Simulation summary

amorphous Si3N4 with 4.3 NH2/nm² and 4.3 NH/nm² vs amorphous SiO2 with 4.1 OH/nm², initial uptake of HfCl4 with no inhibitor, precursor gas at 10 Pa by transition-state theory on rev-vdW-DF2//r²SCAN+rVV10 (no better than guessing on published processes) (remark: this method missed its lab check on sticking probabilities; first steps on ideal surfaces, not a film's selectivity; one patch of a glass that a learned potential made; the slab has a lower form; this approach missed its lab check on selectivity; uptake on Si3N4 may be too high) → log10 of the ratio of the uptake rate on Si3N4 to that on SiO2 at 150 °C 0.1, log10 of the ratio of the uptake rate on Si3N4 to that on SiO2 at 250 °C 0.4, log10 of the ratio of the uptake rate on Si3N4 to that on SiO2 at 350 °C 1.0